HISS gives a (101) slab of Mg₅Y [P4/mmm, no. 123] (t_film = 13.3 Å) (remark: doubtful: it includes the strain energy of another functional's geometry) a surface energy per unit area of 0.92 J/m2.
LDA gives CsI₂F [P4/mmm, no. 123] an electron effective mass m* of 0.27 m0.